{"formula": "Ca1 Ga2 Pt4", "sg": "No. 136", "xc": "r²SCAN", "stiffness matrix element C11 [GPa]": 201, "stiffness matrix element C12 [GPa]": 150, "stiffness matrix element C13 [GPa]": 130, "stiffness matrix element C33 [GPa]": 247, "stiffness matrix element C44 [GPa]": 58.9, "stiffness matrix element C66 [GPa]": 85.4}
{"formula": "Bi1 Ca4 Rh1", "sg": "No. 15", "xc": "r²SCAN", "stiffness matrix element C44 [GPa]": 13.7, "stiffness matrix element C55 [GPa]": 10.9, "stiffness matrix element C66 [GPa]": 4.6, "stiffness matrix element C15 [GPa]": 9.7, "stiffness matrix element C25 [GPa]": 1.2, "stiffness matrix element C35 [GPa]": 1.1}
{"formula": "CaFeZnP", "sg": "P4/nmm", "xc": "r²SCAN", "stiffness matrix element C11 [GPa]": 106, "stiffness matrix element C12 [GPa]": 35.5, "stiffness matrix element C13 [GPa]": 35.4, "stiffness matrix element C33 [GPa]": 83.4, "stiffness matrix element C44 [GPa]": 11.8, "stiffness matrix element C66 [GPa]": 48.9}
{"formula": "Ca1 Pd1 Si2", "sg": "No. 63", "xc": "r²SCAN", "stiffness matrix element C44 [GPa]": 58.6, "stiffness matrix element C55 [GPa]": 42.3, "stiffness matrix element C66 [GPa]": 29.6}
{"formula": "Ta6Nb", "sg": "R-3", "xc": "r²SCAN", "stiffness matrix element C11 [GPa]": 283, "stiffness matrix element C12 [GPa]": 158, "stiffness matrix element C13 [GPa]": 153, "stiffness matrix element C33 [GPa]": 292, "stiffness matrix element C44 [GPa]": 58.6, "stiffness matrix element C14 [GPa]": 2.5}
{"formula": "LaAgAs2", "sg": "Pbcm", "xc": "r²SCAN", "stiffness matrix element C11 [GPa]": 139, "stiffness matrix element C12 [GPa]": 49.4, "stiffness matrix element C13 [GPa]": 38.7, "stiffness matrix element C22 [GPa]": 108, "stiffness matrix element C23 [GPa]": 43.5, "stiffness matrix element C33 [GPa]": 147}
{"formula": "ScIr2Si", "sg": "Cmcm", "xc": "r²SCAN", "stiffness matrix element C11 [GPa]": 252, "stiffness matrix element C12 [GPa]": 174, "stiffness matrix element C13 [GPa]": 206, "stiffness matrix element C22 [GPa]": 319, "stiffness matrix element C23 [GPa]": 129, "stiffness matrix element C33 [GPa]": 377}
{"formula": "CaMgPtSn", "sg": "Amm2", "xc": "r²SCAN", "stiffness matrix element C11 [GPa]": 97.6, "stiffness matrix element C12 [GPa]": 58.1, "stiffness matrix element C13 [GPa]": 46.2, "stiffness matrix element C22 [GPa]": 135, "stiffness matrix element C23 [GPa]": 35.9, "stiffness matrix element C33 [GPa]": 99.2}
{"formula": "Mg1 Ti1 Zr2", "sg": "No. 123", "xc": "r²SCAN", "stiffness matrix element C11 [GPa]": 151, "stiffness matrix element C12 [GPa]": 35.8, "stiffness matrix element C13 [GPa]": 52.2, "stiffness matrix element C33 [GPa]": 106, "stiffness matrix element C44 [GPa]": 52.1, "stiffness matrix element C66 [GPa]": 21.2}
{"formula": "B2 Co1 W2", "sg": "No. 71", "xc": "r²SCAN", "stiffness matrix element C44 [GPa]": 231, "stiffness matrix element C55 [GPa]": 262, "stiffness matrix element C66 [GPa]": 262}
{"formula": "S4 Sn2 Sr1", "sg": "No. 62", "xc": "r2SCAN+rVV10", "stiffness matrix element C11 [GPa]": 44.2, "stiffness matrix element C12 [GPa]": 33.1, "stiffness matrix element C13 [GPa]": 31.5, "stiffness matrix element C22 [GPa]": 51.5, "stiffness matrix element C23 [GPa]": 34.4, "stiffness matrix element C33 [GPa]": 70.9}
{"formula": "ordered BaMg0.2Zn0.8", "sg": "No. 123", "xc": "r²SCAN", "stiffness matrix element C11 [GPa]": 37.1, "stiffness matrix element C12 [GPa]": 12.7, "stiffness matrix element C13 [GPa]": 14.4, "stiffness matrix element C33 [GPa]": 34.6, "stiffness matrix element C44 [GPa]": 17.7, "stiffness matrix element C66 [GPa]": 17.1}
{"formula": "Sn4 Sr3 Zn2", "sg": "No. 12", "xc": "r²SCAN", "stiffness matrix element C44 [GPa]": 26.5, "stiffness matrix element C55 [GPa]": 28.2, "stiffness matrix element C66 [GPa]": 34.1, "stiffness matrix element C15 [GPa]": -6.5, "stiffness matrix element C25 [GPa]": -7.6, "stiffness matrix element C35 [GPa]": -13.0}
{"formula": "B2 Ir3 La1", "sg": "No. 191", "xc": "r²SCAN", "stiffness matrix element C11 [GPa]": 452, "stiffness matrix element C12 [GPa]": 119, "stiffness matrix element C13 [GPa]": 207, "stiffness matrix element C33 [GPa]": 276, "stiffness matrix element C44 [GPa]": 127}
{"formula": "La4 N2 Te3", "sg": "No. 62", "xc": "r2SCAN+rVV10", "stiffness matrix element C11 [GPa]": 93.9, "stiffness matrix element C12 [GPa]": 27.3, "stiffness matrix element C13 [GPa]": 37.6, "stiffness matrix element C22 [GPa]": 95.9, "stiffness matrix element C23 [GPa]": 35.3, "stiffness matrix element C33 [GPa]": 93.8}
{"formula": "La2Ga3Ge2", "sg": "C2/m", "xc": "r²SCAN", "stiffness matrix element C11 [GPa]": 109, "stiffness matrix element C12 [GPa]": 51.7, "stiffness matrix element C13 [GPa]": 43.4, "stiffness matrix element C22 [GPa]": 118, "stiffness matrix element C23 [GPa]": 48.2, "stiffness matrix element C33 [GPa]": 120}